As measured, La2O3 (P-3m1) has a formation enthalpy of -428.6 kcal/mol (hexagonal, 298 K). Calculations on hexagonal lanthanum sesquioxide with r²SCAN yield a formation energy of -3.68 eV/atom.

In the lab, V3O7 (C2/c) shows a formation enthalpy of -2327.9 kJ/mol, or -2.4127 eV/atom (298 K). Calculations on trivanadium heptaoxide (space group Pmmn) with r²SCAN+U+rVV10 yield a formation energy of -2.29 eV/atom.